Computed values

cubic IrP₃(100) with a tetragonal AlInAs₂(001) [zincblende (100)] overlayer was studied in r2SCAN+rVV10 with HSE06 band edges, where its valence-band edge of AlInAs₂ above that of IrP₃ equals -1.13 eV and its conduction-band edge of AlInAs₂ above that of IrP₃ equals -0.423 eV. monoclinic ZrO₂(110) with a rhombohedral RbLuSe₂(112̄0) overlayer was studied in r2SCAN+rVV10 with HSE06 band edges, where its valence-band edge of RbLuSe₂ above that of ZrO₂ equals 2.61 eV and its conduction-band edge of RbLuSe₂ above that of ZrO₂ equals 0.0584 eV.